DFT-LDA predicts that a sheet of SiTe2 (two layers, turned 180°, Te over Te) has a work function of 4.91 eV.